With PET-OMat-S (machine-learned potential), we obtain for the (11-20) facet of trigonal AsCNbZr (P-3m1) (6.7 Å film) a surface energy per unit area of 2.00 J/m2.
With DFT-r2SCAN, we obtain for orthorhombic Ag8Ca2GeLa2Si7 (Imma) (far pair) a shortest Ge–Ge distance of 4.875 Å.
Calculations on the (100) facet of tetragonal F6MnNaRb2 (I4/mmm) (8.8 Å film) with HISS yield an ionisation energy of 8.19 eV.
With PET-OMat-S (machine-learned potential), we obtain for Co5Pt3Ni6 (P3m1) a bulk modulus of 205 GPa.
With DFT-r2SCAN, we obtain for the (100) facet of tetragonal BiSbSrZn (I4/mmm) (4.5 Å film) a surface energy per unit area of 0.45 J/m2.
With DFT-r2SCAN, we obtain for the (100) facet of orthorhombic GaScY (Pnma) (7.6 Å film) a surface energy per unit area of 1.37 J/m2.
With DFT-r2SCAN, we obtain for orthorhombic Au5InPdSb (Amm2) a formation enthalpy of -0.09 eV atom⁻¹.
With DFT-PBEsol, we obtain for the (100) facet of orthorhombic AsCrTe (Pca2_1) (9.4 Å film) a max. atomic spin moment m_s of 2.914 μB.
Calculations on C substituting for O in ZrSiO4 (I41/amd) (1 in 24) with rVV10 (remark: doubtful) yield a theoretical widest DOS gap near the Fermi level E_F of 1.483 eV. In experiments on undoped ZrSiO4 (body-centred tetragonal, I41/amd), the band gap is 6.5 eV (approximate).
With OFR2, we obtain for O_N in tetragonal NTa2Zr (P4/nmm) (1 in 8) a mean density of states in a window of roughly ±0.4 eV centred on E_F of 0.711 states/eV per atom.
With DFT (LDA), we obtain for the (100) facet of tetragonal CoCu8 (I4/mmm) (11.3 Å film) (remark: doubtful: it includes the strain energy of another functional's geometry) a surface energy per unit area of 2.53 J/m2.
With PET-OMAD-S (machine-learned potential), we obtain for Mo_Ta (site 5 of 7) in monoclinic C4Ta7W (Pm) (1 in 14) a ΔE_sub of 0.74 eV.
With EAM (force field), we obtain for monoclinic Ag2Co2Cu3 (C2/m) (remark: doubtful: it relaxed to a cell whose proportions differ from the given one's by over 8%) a G_Hill of 25.05 GPa, a VRH Young's modulus of 70.39 GPa, a VRH Poisson's ratio of 0.405, a longitudinal sound velocity v_l (polycrystalline) of 4.129 km s⁻¹, a v_t (polycrystal) of 1.649 km s⁻¹ and an elastic Debye temperature θ_D of 233.6 K.
With TM, we obtain for orthorhombic AsH2Li4PSr2 (Amm2) an average volume per atom of 16.2 Å^3/atom.
With BEEF-vdW, we obtain for the (110) facet of cubic CoMnRhTi (F-43m) (8.4 Å film) (remark: doubtful: it includes the strain energy of another functional's geometry) a surface energy per unit area of 2.01 J/m2.
With PET-OMat-S (machine-learned potential), we obtain for hexagonal Hf2Mo3N6Zr (P-62m) (remark: without LO-TO splitting) a maximum zone-center phonon frequency (no LO-TO splitting) of 597 cm-1.
With r2SCAN+D3(BJ), we obtain for TaNb3Sn2O12 (P1) a formation enthalpy of -2.64 eV atom⁻¹.
With PET-MAD-S 1.6 (machine-learned potential), we obtain for La_i^{0} in tetragonal BaBiLa (I4/mmm) (30-atom cell, from the pure elements) an energy of formation of 2.39 eV.
Calculations on a neutral Al vacancy (next to 9 Al and 5 Co) in Co2Al3 (I4/mmm) (25-atom cell, Al-rich) with DFT-PBEsol yield an energy of formation of 1.72 eV.
Calculations on a (11-20) surface slab of AlCoCu2 (about 8 Å thick, with Sn for the outermost Al) with DFT (LDA) yield an E_vac − E_F of 4.38 eV.
With PET-OMat-S (machine-learned potential), we obtain for tetragonal Ge2MnPdSr (I-4m2) a G_Hill of 45.13 GPa, a VRH Young's modulus of 114.5 GPa, a c11 of 152.1 GPa, a c12 of 33.39 GPa, a c13 of 61.96 GPa and a c33 of 122.0 GPa.
Calculations on v_Hf^{0} in tetragonal Ge2Hf2Ru (P4/mbm) (30-atom cell) with r2SCAN+SOC yield a mean density of states in a window of roughly ±0.4 eV centred on E_F of 0.451 states/eV per atom.
Calculations on v_Rh^{0} in tetragonal Ir9Nb2Rh (P4/mmm) (48-atom cell) with optPBE-vdW yield a mean density of states in a window of roughly ±0.4 eV centred on E_F of 0.791 states/eV per atom.
Calculations on tetragonal CuNb2Ti (P4mm) with PET-MAD-S 1.6 (machine-learned potential) yield a formation enthalpy of 0.03 eV atom⁻¹.
Calculations on monoclinic Bi2Sb4SeTe8 (Cm) with PET-OMat-S+D3(BJ) (machine-learned potential) yield a lowest zone-center optical phonon frequency (negative if imaginary) of 32.35 cm-1.
With DFT-r2SCAN, we obtain for rhombohedral Co7Pt6 (R-3m) a mean density of states in a window of roughly ±0.4 eV centred on E_F of 0.823 states/eV per atom, a spin polarization around the Fermi energy of -67.21 % and a max. atomic spin moment m_s of 2.139 μB.
Calculations on the (100) facet of tetragonal LaSi4Sr (I-4m2) (8.7 Å film) with HISS+SOC yield a mean density of states in a window of roughly ±0.2 eV centred on E_F of 0.346 states/eV per atom.
Calculations on Pt_Te^{0} (site 1 of 2) in triclinic Pt5Se6Te4 (P-1) (30-atom cell, from the pure elements) with DFT (LDA) (remark: doubtful: it includes the strain energy of another functional's geometry) yield an energy of formation of 1.70 eV.
Calculations on Li substituting for Hg in HgGa2Se3Te (P1) (1 in 5) with WC yield a theoretical widest DOS gap near the Fermi level E_F of 1.017 eV and a theoretical HOMO-LUMO energy gap ΔE_HL of 0.000 eV.
Calculations on the (010) facet of orthorhombic Cu2GeSe3 (17.5 Å film) with DFT (LDA) yield an E_vac − E_F of 5.02 eV.
With BEEF-vdW, we obtain for the (110) facet of tetragonal Al5Co4Zn (P4/mmm) (4.0 Å film) a mean density of states in a window of roughly ±0.2 eV centred on E_F of 0.961 states/eV per atom.
With DFT-PBEsol, we obtain for Sb_Ge in tetragonal GeNbNi (I4/mmm) (1 in 10) a mean density of states in a window of roughly ±0.4 eV centred on E_F of 0.636 states/eV per atom.